Calculated properties

Task: estimate the HSE result for InAgGeS4 [I-4].
Answer: calculated bandgap energy 2.01 eV

Task: estimate the HSE result for Pb3O2Se [Cmcm].
Answer: calculated bandgap energy 1.53 eV

Q: What does G0W0 with spin-orbit coupling give for SnZrSrBaO6 [F-43m]?
A: The calculated bandgap energy is 6.52 eV.

Q: What does HSE give for Cs2V5O13 [I4mm]?
A: The calculated bandgap energy is 2.45 eV.

Q: What does r²SCAN give for BiGaMg14 [P-6m2]?
A: The calculated bandgap energy is 0.00 eV.

Task: estimate the r²SCAN result for TiS (titanium(II) sulfide) [P-6m2].
Answer: calculated bandgap energy 0.00 eV

Q: What does r²SCAN give for ScTa2Al4 [I4/mmm]?
A: The calculated bandgap energy is 0.00 eV.

Q: What does HSE06 with spin-orbit coupling give for Ba(BrO3)2 (barium bromate) [Fdd2]?
A: The calculated bandgap energy is 6.08 eV.

Q: What does r²SCAN give for MnMgSe2 [R-3m]?
A: The calculated bandgap energy is 1.92 eV.

Experimentally, MgF2 (P42/mnm) has a band gap of 12.2 eV.
Q: What does an optimally tuned hybrid give for MgF2 [Pa-3]?
A: The calculated bandgap energy is 12.99 eV.

Task: estimate the optB86b-vdW result for Bi2PbMg2 [P-3m1].
Answer: calculated bandgap energy 0.34 eV

Task: estimate the an optimally tuned hybrid with spin-orbit coupling result for CuZn2AlTe4 [I-42m].
Answer: calculated bandgap energy 2.35 eV